Simulation summary

r²SCAN+rVV10 gives HfGeO4(112) on an AlSb(110) substrate a work of separation of 1.16 J/m², a shortest distance across of 1.77 Å and an interface dipole of 0.0318 eV.

r²SCAN+rVV10 gives NbSn2 (Fddd) a work of adhesion to MgO(001) by r2SCAN+rVV10 of 0.57 J/m².

r²SCAN+rVV10 with HSE06 band edges predicts that a Nb(110) contact to MgMoO4(110) (remark: this method failed a lab check: a barrier's change between two metals on one substrate) has an electron barrier of 0.956 eV and a hole barrier of 4.16 eV.

r²SCAN+rVV10 predicts that Mg(0001) on an Y2GeO5(20-1) substrate has a shortest distance across of 2.02 Å and an interface dipole of 1.16 eV.

r²SCAN+rVV10 with HSE06 band edges gives Fddd Ag2SO4(001) on Fd-3m Si(111) a valence offset (film less substrate) of -1.77 eV and a conduction offset (film less substrate) of 0.276 eV.

r²SCAN+rVV10 predicts that Pt(100) on a SrRuO3(010) substrate has a work of separation of 2.50 J/m², a shortest distance across of 2.01 Å and a contact potential of 1.05 eV.

r²SCAN+rVV10 with HSE06 band edges gives the RbHoO2(10-14)/cubic ZnS(110) heterojunction (remark: 4f levels left out) a valence offset (film less substrate) of -0.716 eV and a conduction offset (film less substrate) of 0.944 eV.

r²SCAN+rVV10 predicts that Mo(100) on a Fe2B(001) substrate has a work of separation of 5.15 J/m², a shortest distance across of 2.06 Å and a contact potential of -1.57 eV.

r²SCAN+rVV10 gives Al(110) on a Cu3NbSe4(110) substrate, lattice match 2 a shortest distance across of 2.45 Å.

r²SCAN+rVV10 with HSE06 band edges predicts that the CaMgC2O6(10-14)/InSb(111)A heterojunction has a valence offset (film less substrate) of -4.18 eV and a conduction offset (film less substrate) of 2.93 eV.

r²SCAN+rVV10 predicts that LaS(100) on a Ca4Bi2O(001) substrate has a shortest distance across of 2.88 Å and an interface dipole of -0.736 eV.

r²SCAN+rVV10 predicts that PtGe2(110) on a LaCuOS(001) substrate (remark: this method failed a lab check: work of separation) has a work of separation of 1.35 J/m².

r²SCAN+rVV10 with HSE06 band edges gives the KYS2(0001)/TbPO4(100) heterojunction (remark: 4f levels left out) a valence offset (film less substrate) of 5.85 eV and a conduction offset (film less substrate) of 1.19 eV.

r²SCAN with HSE06 band edges predicts that the ZnSe(110)–Tb interface (remark: this method failed a lab check: a barrier's change between two contacts on one III–V crystal; this method failed a lab check: a barrier's change between two nitrides or other such compounds on Si or Ge; 4f levels left out) has an electron barrier of 0.227 eV and a hole barrier of 2.06 eV.

r²SCAN+rVV10 with HSE06 band edges predicts that the YPtSb(100)/KCl(100) heterojunction, lattice match 2 has a valence offset (film less substrate) of 5.55 eV and a conduction offset (film less substrate) of -0.397 eV.

r²SCAN+rVV10 predicts that PrMg(111) on a La4Ti3O12(0001) substrate (remark: this method failed a lab check: work of separation) has a work of separation of 2.33 J/m².